crystal; system; method; remark; minimum Ta–O bond length [Å]; largest bond length d(Ta–O) [Å]; interatomic distance of the Ta-N bond (substrate to adsorbate) [Å]
amorphous Ta₂O₅ bearing 4.7 OH groups per square nanometer; "surface Ta atom (bonded to 5 O, and to N of the adsorbate; 3.7 Å below the adsorbate-free surface's top heavy atom) beside the adsorbed product of the step O-Ti(NMe2)3* + H2O → O-Ti(NMe2)2(OH)* + HNMe2 (earlier: Ti(NMe2)4 binds at O-H and loses NMe2 as HNMe2), areal coverage of 0.79 per square nanometer"; r²SCAN+rVV10; "one small patch, and a learned potential made the glass; the surface is metastable, as it has a lower form; the product may have lower forms"; 1.93; 2.06; 2.26